DFT results

When Hf4O in Fdd2 is calculated with r2SCAN, the enthalpy of formation is -1.2 eV/atom.
We ran r2SCAN on Ca2AmSbO6 in Pc and found that its antimony 5p occupation number per atom is 1.0, its barycentre of the filled part of the Sb 5p band referenced to the valence band edge Ev is -5.64 eV, its oxygen 2p occupation number per atom is 5.1 and its barycentre of the filled part of the O 2p band referenced to the valence band edge Ev is -3.38 eV.
When BaCuSb2 in P4/nmm is calculated with r²SCAN+rVV10, the Im ε_inter at ħω = 3 eV is 11 and the Im ε_inter at ħω = 5 eV is 6.4.
We ran r2SCAN on hcp gold and found that its theoretical band gap with SOC is 0.00 eV. In the lab, Au (Fm-3m) shows a band gap of 0 eV (a metal, no gap).
We ran r²SCAN+U shifted to the HSE06 gap on CuCo2Fe3(PO4)6 in R3 and found that its RI at 589 nm (polarization ⊥ c) is 2.67 and its refractive index along the c axis at 589 nm is 2.70.
We ran r²SCAN+U on Na2NpSnO6 in P2_1/c and found that its neptunium 6d occupation number per atom is 1.7, its barycentre of the filled part of the Np 6d band referenced to the valence band edge Ev is -3.08 eV, its neptunium 5f occupation number per atom is 3.5, its barycentre of the filled part of the Np 5f band referenced to the valence band edge Ev is -1.38 eV, its tin 5s occupation number per atom is 0.7 and its barycentre of the filled part of the Sn 5s band referenced to the valence band edge Ev is -6.46 eV.
We ran r2SCAN on Sc2Pt2Sn in P4/mbm and found that its Fermi-level density of states g(EF) in the presence of SOC is 0.43 per eV per atom.
We ran r2SCAN on SrAg4Ga2 in P42/mnm and found that its EFG Vzz (Ga) is 3.47 ×10²¹ V/m², its electric field gradient asymmetry η at the gallium nucleus is 0.83, its Ga quadrupolar coupling magnitude is 14.3 MHz and its maximum gallium nuclear quadrupole resonance (NQR) frequency is 7.96 MHz.
We ran r2SCAN on La3Ir7Ge2 in R-3m and found that its lanthanum 5d occupation number per atom is 2.2, its normalized first moment of the occupied La 5d projected density of states about EF is -2.98 eV, its lanthanum 4f occupation number per atom is 0.2, its normalized first moment of the occupied La 4f projected density of states about EF is -2.08 eV, its iridium 5d occupation number per atom is 8.0 and its normalized first moment of the occupied Ir 5d projected density of states about EF is -2.94 eV.
We ran r²SCAN+U on CoV2F9 in C2 and found that its distance between the nearest vanadium and fluorine atoms is 1.82 Å and its distance between the nearest cobalt and fluorine atoms is 1.99 Å.
When Ac2GeBr2 in P-3m1 is calculated with r²SCAN+rVV10, the DOS effective mass md* of the conduction band is 1.1 m0, the effective conduction band density of states (300 K) is 2.7e+19 cm⁻³, the energy of the next conduction band above the lowest one is 2.21 eV, the effective mass of a hole (m*h) is 1.2 m0, the valence-band density-of-states effective mass is 7.5 m0 and the Nv at room temperature is 5.1e+20 cm⁻³.
When La4PdAl12 in Im-3m is calculated with r2SCAN, the Im ε_inter at ħω = 3 eV is 17 and the Im ε_inter at ħω = 5 eV is 8.0.
When K6MgH8 in Fm-3m is calculated with r2SCAN, the energy offset between the first and second valence bands is 0.02 eV.
When the 119Sn Mössbauer spectrum of BaCaSnCl6 in P-31c is calculated with r²SCAN+rVV10, the isomer shift (IS) at the Sn site relative to CaSnO3 or SnO2 is 4.40 mm/s, the quadrupole splitting (QS) at the Sn site is -0.13 mm/s, the EFG Vzz (Sn) is 1.52 ×10²¹ V/m² and the electric field gradient asymmetry η at the tin nucleus is 0.00.
When In5Ga2Sn in P-1 is calculated with r2SCAN, the ε1 at 633 nm is -37 and the absorptive part ε2 of the complex permittivity for 633 nm light is 26.
When FeH2C8O8F12 in P-1 is calculated with r²SCAN+U+rVV10, the cell volume per atom is 12 Å³ per atom.